* CrAs2O7 (P-1, No. 2), element: Li: r2SCAN average binding energy of interstitial Li 4.33 eV/atom, average open-circuit voltage (OCV) for Li insertion 4.33 V, volume expansion upon Li insertion 0.4 %, lithium uptake in atoms per formula unit 0.5, E_hull of the Li-filled phase (that phase excluded from the hull) 16 meV/atom
* manganese dioxide (Fd-3m, No. 227), element: Li: r²SCAN+U average binding energy of interstitial Li 3.89 eV/atom, average open-circuit voltage (OCV) for Li insertion 3.89 V, volume expansion upon Li insertion 7.3 %, lithium uptake in atoms per formula unit 0.5, E_hull of the Li-filled phase (that phase excluded from the hull) -16 meV/atom
* LiTi2V2O6 (C2/m), element: Li: HSE06 average binding energy of interstitial Li 1.52 eV/atom, average open-circuit voltage (OCV) for Li insertion 1.52 V, volume expansion upon Li insertion 3.0 %, theoretical band gap after filling with lithium 2.16 eV, maximum strain on full Li insertion 1.7 %, average Li intercalation voltage 1.52 V
* NiInF6 (C2), element: Li: r²SCAN+U average binding energy of interstitial Li 6.38 eV/atom, average open-circuit voltage (OCV) for Li insertion 6.38 V, volume expansion upon Li insertion 6.1 %, E_hull of the Li-filled phase (that phase excluded from the hull) -6 meV/atom, average Li intercalation voltage 6.38 V
* Mo2NaO4 (P2/m, No. 10), element: Li: r²SCAN+U average binding energy of interstitial Li 2.62 eV/atom, average open-circuit voltage (OCV) for Li insertion 2.62 V, volume expansion upon Li insertion -6.2 %, lithium uptake in atoms per formula unit 1, E_hull of the Li-filled phase (that phase excluded from the hull) 15 meV/atom
* InCuF6 (P42nm, No. 102), element: Li: HSE06 average binding energy of interstitial Li 5.93 eV/atom, average open-circuit voltage (OCV) for Li insertion 5.93 V, volume expansion upon Li insertion 1.2 %, theoretical band gap after filling with lithium 4.64 eV, average Li intercalation voltage 5.93 V
* manganese tetrafluoride (I41md, No. 109), element: Li: r²SCAN+U average binding energy of interstitial Li 5.54 eV/atom, average open-circuit voltage (OCV) for Li insertion 5.54 V, volume expansion upon Li insertion 11.3 %, lithium uptake in atoms per formula unit 0.5, E_hull of the Li-filled phase (that phase excluded from the hull) 28 meV/atom
* VP2O7 (P21, No. 4), element: Li: r²SCAN+U average binding energy of interstitial Li 3.87 eV/atom, average open-circuit voltage (OCV) for Li insertion 3.87 V, volume expansion upon Li insertion 3.3 %, E_hull of the Li-filled phase (that phase excluded from the hull) -27 meV/atom, average Li intercalation voltage 3.87 V
* Cr3O8 (Pnnm), element: Li: r²SCAN+U average binding energy of interstitial Li 4.73 eV/atom, average open-circuit voltage (OCV) for Li insertion 4.73 V, volume expansion upon Li insertion -7.5 %, lithium uptake in atoms per formula unit 0.5, E_hull of the Li-filled phase (that phase excluded from the hull) 33 meV/atom
* cobalt tetrafluoride (P2/c, No. 13), element: Li: r²SCAN+U average binding energy of interstitial Li 6.90 eV/atom, average open-circuit voltage (OCV) for Li insertion 6.90 V, volume expansion upon Li insertion 2.7 %, lithium uptake in atoms per formula unit 0.5, E_hull of the Li-filled phase (that phase excluded from the hull) 22 meV/atom
* MoO8P2 (P1, No. 1), element: Li: r²SCAN+U average binding energy of interstitial Li 4.15 eV/atom, average open-circuit voltage (OCV) for Li insertion 4.15 V, volume expansion upon Li insertion -1.2 %, lithium uptake in atoms per formula unit 1, E_hull of the Li-filled phase (that phase excluded from the hull) 41 meV/atom
* CaCoF6 (R-3), element: Li: r²SCAN+U average binding energy of interstitial Li 5.88 eV/atom, average open-circuit voltage (OCV) for Li insertion 5.88 V, volume expansion upon Li insertion 10.5 %, lithium uptake in atoms per formula unit 1, E_hull of the Li-filled phase (that phase excluded from the hull) 40 meV/atom